Simulation summary

Crystal	Space group	Method	Remark	Result
Sr$_{3}$Ge$_{2}$N$_{2}$	P2$_{1}$/m	r2SCAN+SOC	The undoped crystal's own electrons and holes change the coefficient by 10 μV/K or more up to 10²¹ per cm³ at 300 K, up to 10²¹ at 600 K and up to 10²¹ at 900 K, and the second set's often at heavier doping and lower temperature too. Those values, of which some even have their sign reversed, hang on the overlap, and on giving electrons and holes the same relaxation time. r2SCAN can close a real gap. HSE06 gives these bands no gap	undoped conductivity over relaxation time (third, 300 K) 4.8 ×10¹⁸ per Ω m s; undoped conductivity over relaxation time (third, 600 K) 4.8 ×10¹⁸ per Ω m s; undoped conductivity over relaxation time (third, 900 K) 4.8 ×10¹⁸ per Ω m s
SnY$_{4}$Te$_{4}$	C2/m	r2SCAN+SOC	The undoped crystal's own electrons and holes change the coefficient by 10 μV/K or more up to 10²⁰ per cm³ at 300 K, up to 10²⁰ at 600 K and up to 10²⁰ at 900 K, and the second set's often at heavier doping and lower temperature too. Those values, of which some even have their sign reversed, hang on the overlap, and on giving electrons and holes the same relaxation time. r2SCAN can close a real gap. HSE06 gives these bands no gap	undoped conductivity over relaxation time (300 K) 20 ×10¹⁸ per Ω m s; undoped conductivity over relaxation time (600 K) 23 ×10¹⁸ per Ω m s; undoped conductivity over relaxation time (900 K) 26 ×10¹⁸ per Ω m s
Bi$_{4}$Se$_{3}$S$_{3}$	Pmc2$_{1}$	r2SCAN+SOC	The undoped crystal's own electrons and holes change the coefficient by 10 μV/K or more up to 10¹⁹ per cm³ at 900 K, and the second set's often at heavier doping and lower temperature too. Those values hang on the gap, and on giving electrons and holes the same relaxation time. r2SCAN usually makes a gap too narrow. HSE06 gives these bands a gap of 1.11 eV	undoped conductivity over relaxation time (a, 600 K) 0.0014 ×10¹⁸ per Ω m s; undoped conductivity over relaxation time (a, 900 K) 0.046 ×10¹⁸ per Ω m s; undoped conductivity over relaxation time (b, 600 K) 0.0011 ×10¹⁸ per Ω m s; undoped conductivity over relaxation time (b, 900 K) 0.029 ×10¹⁸ per Ω m s; undoped conductivity over relaxation time (c, 600 K) 0.0011 ×10¹⁸ per Ω m s; undoped conductivity over relaxation time (c, 900 K) 0.028 ×10¹⁸ per Ω m s
Sb$_{2}$Se$_{2}$S	R3m	r2SCAN+SOC	The undoped crystal's own electrons and holes change the coefficient by 10 μV/K or more up to 10¹⁸ per cm³ at 600 K and up to 10¹⁹ at 900 K, and the second set's often at heavier doping and lower temperature too. Those values hang on the gap, and on giving electrons and holes the same relaxation time. r2SCAN usually makes a gap too narrow. HSE06 gives these bands a gap of 0.55 eV	undoped conductivity over relaxation time (a, 300 K) 0.00061 ×10¹⁸ per Ω m s; undoped conductivity over relaxation time (a, 600 K) 0.12 ×10¹⁸ per Ω m s; undoped conductivity over relaxation time (a, 900 K) 0.91 ×10¹⁸ per Ω m s; undoped conductivity over relaxation time (c, 300 K) 0.00029 ×10¹⁸ per Ω m s; undoped conductivity over relaxation time (c, 600 K) 0.046 ×10¹⁸ per Ω m s; undoped conductivity over relaxation time (c, 900 K) 0.33 ×10¹⁸ per Ω m s
orthorhombic BaNiO2	#63	r2SCAN+U+SOC	-	undoped conductivity over relaxation time (900 K) 0.00035 ×10¹⁸ per Ω m s
Ba4Bi2O	P21/m	HSE06+SOC	-	undoped conductivity over relaxation time (300 K) 6.3e-06 ×10¹⁸ per Ω m s; undoped conductivity over relaxation time (600 K) 0.0068 ×10¹⁸ per Ω m s; undoped conductivity over relaxation time (900 K) 0.087 ×10¹⁸ per Ω m s
CuBiCaS$_{3}$	P2$_{1}$/m	r2SCAN+SOC	The undoped crystal's own electrons and holes change the coefficient by 10 μV/K or more up to 10¹⁹ per cm³ at 600 K and up to 10²⁰ at 900 K, and the second set's often at heavier doping and lower temperature too. Those values, of which some even have their sign reversed, hang on the gap, and on giving electrons and holes the same relaxation time. r2SCAN usually makes a gap too narrow. HSE06 gives these bands a gap of 1.22 eV	undoped conductivity over relaxation time (third, 300 K) 2.6e-06 ×10¹⁸ per Ω m s; undoped conductivity over relaxation time (third, 600 K) 0.0017 ×10¹⁸ per Ω m s; undoped conductivity over relaxation time (third, 900 K) 0.020 ×10¹⁸ per Ω m s
BaSi7P10	P1	HSE06+SOC	-	undoped conductivity over relaxation time (best conducting, 900 K) 0.0030 ×10¹⁸ per Ω m s; undoped conductivity over relaxation time (second, 900 K) 0.0018 ×10¹⁸ per Ω m s; undoped conductivity over relaxation time (third, 900 K) 0.0016 ×10¹⁸ per Ω m s
ZrAg$_{2}$Te$_{3}$	C2/m	r2SCAN+SOC	The undoped crystal's own electrons and holes change the coefficient by 10 μV/K or more up to 10¹⁹ per cm³ at 600 K and up to 10²⁰ at 900 K, and the second set's often at heavier doping and lower temperature too. Those values hang on the gap, and on giving electrons and holes the same relaxation time. r2SCAN usually makes a gap too narrow. HSE06 gives these bands a gap of 0.77 eV	undoped conductivity over relaxation time (third, 300 K) 0.00016 ×10¹⁸ per Ω m s; undoped conductivity over relaxation time (third, 600 K) 0.042 ×10¹⁸ per Ω m s; undoped conductivity over relaxation time (third, 900 K) 0.31 ×10¹⁸ per Ω m s
Ru$_{2}$As$_{3}$P	Pm	r2SCAN+SOC	The undoped crystal's own electrons and holes change the coefficient by 10 μV/K or more up to 10¹⁸ per cm³ at 600 K and up to 10²⁰ at 900 K, and the second set's often at heavier doping and lower temperature too. Those values hang on the gap, and on giving electrons and holes the same relaxation time. r2SCAN usually makes a gap too narrow. HSE06 gives these bands a gap of 0.84 eV	undoped conductivity over relaxation time (best conducting, 300 K) 0.00035 ×10¹⁸ per Ω m s; undoped conductivity over relaxation time (best conducting, 600 K) 0.098 ×10¹⁸ per Ω m s; undoped conductivity over relaxation time (best conducting, 900 K) 0.85 ×10¹⁸ per Ω m s; undoped conductivity over relaxation time (second, 300 K) 0.00025 ×10¹⁸ per Ω m s; undoped conductivity over relaxation time (second, 600 K) 0.076 ×10¹⁸ per Ω m s; undoped conductivity over relaxation time (second, 900 K) 0.74 ×10¹⁸ per Ω m s
Zn$_{3}$CdTe$_{4}$	P$\bar{4}$3m	HSE06+SOC	-	undoped conductivity over relaxation time (900 K) 8.1e-05 ×10¹⁸ per Ω m s
Zn$_{2}$Cu$_{2}$Mg$_{3}$P$_{4}$	P$\bar{3}$m1	HSE06+SOC	-	undoped conductivity over relaxation time (300 K) 0.29 ×10¹⁸ per Ω m s; undoped conductivity over relaxation time (600 K) 2.5 ×10¹⁸ per Ω m s; undoped conductivity over relaxation time (900 K) 6.1 ×10¹⁸ per Ω m s